First-principles data

crystal; symmetry; case; functional; result
NbRb2I6; Fm-3m; -; r2SCAN; "crystallographic density Dx 4.478 g cm⁻³; avg. NN distance rNN 3.083 Å; length of lattice vector a 11.50 Å; mean first-shell distance at the I site 2.803 Å"
Sn6Pd4AuCo; P-3m1; -; r2SCAN; "crystallographic density Dx 9.652 g cm⁻³; avg. NN distance rNN 2.695 Å; length of lattice vector a 4.060 Å; c-axis lattice parameter 16.80 Å; Pd-site bond length averaged over the 8 nearest neighbours 2.759 Å"
ZnSiSbAs; I212121; -; r2SCAN; "crystallographic density Dx 4.932 g cm⁻³; avg. NN distance rNN 2.468 Å; length of lattice vector a 5.812 Å; length of lattice vector b 5.865 Å; c-axis lattice parameter 11.46 Å; Zn-site bond length averaged over the 4 nearest neighbours 2.546 Å"
UCuC2; P4/nmm; -; PBEsol; "crystallographic density Dx 12.15 g cm⁻³; avg. NN distance rNN 1.831 Å; length of lattice vector a 3.468 Å; c-axis lattice parameter 7.403 Å; Cu-site bond length averaged over the 4 nearest neighbours 2.148 Å"
PtCd2Sr; Cmcm; -; r2SCAN; "crystallographic density Dx 8.781 g cm⁻³; avg. NN distance rNN 2.889 Å; length of lattice vector a 4.451 Å; length of lattice vector b 10.68 Å; c-axis lattice parameter 8.079 Å; Cd-site bond length averaged over the 6 nearest neighbours 3.020 Å"
ZrMoCN; P4mm; -; r2SCAN; "crystallographic density Dx 7.701 g cm⁻³; avg. NN distance rNN 2.175 Å; length of lattice vector a 3.184 Å; c-axis lattice parameter 9.071 Å; Mo-site bond length averaged over the 6 nearest neighbours 2.255 Å"
pyrochlore Sn2La2O7; -; uniaxial strain ε = -1% along [001]; r2SCAN; "crystallographic density Dx 6.775 g cm⁻³; avg. NN distance rNN 2.144 Å; shortest center-to-vertex distance in the Sn coordination polyhedron 2.076 Å; maximum distance from Sn to its first-shell neighbors 2.084 Å; mean ε_trans 0.306 %"
PdTiSc; P-62m; -; r2SCAN; "crystallographic density Dx 5.911 g cm⁻³; avg. NN distance rNN 2.610 Å; length of lattice vector a 6.564 Å; c-axis lattice parameter 4.500 Å; mean first-shell distance at the Pd site 2.665 Å"
PdSnSe4; P21/c; -; r²SCAN+rVV10; "crystallographic density Dx 6.300 g cm⁻³; avg. NN distance rNN 2.521 Å; length of lattice vector a 6.335 Å; length of lattice vector b 6.324 Å; c-axis lattice parameter 7.121 Å; lattice angle β of the conventional cell 91.25 deg"
YbH4As2; I41/amd; -; HSE06; "crystallographic density Dx 4.344 g cm⁻³; avg. NN distance rNN 1.737 Å; length of lattice vector a 6.132 Å; c-axis lattice parameter 13.29 Å; As-site bond length averaged over the 2 nearest neighbours 1.514 Å"
Zr2Fe3Co; P63/mmc; -; PBEsol; "crystallographic density Dx 8.314 g cm⁻³; avg. NN distance rNN 2.558 Å; length of lattice vector a 4.837 Å; c-axis lattice parameter 8.061 Å; Zr-site bond length averaged over the 16 nearest neighbours 2.887 Å"
Sn6Pd; P4/mmm; -; r2SCAN; "crystallographic density Dx 7.647 g cm⁻³; avg. NN distance rNN 2.958 Å; length of lattice vector a 4.618 Å; c-axis lattice parameter 8.335 Å; mean first-shell distance at the Sn site 3.235 Å"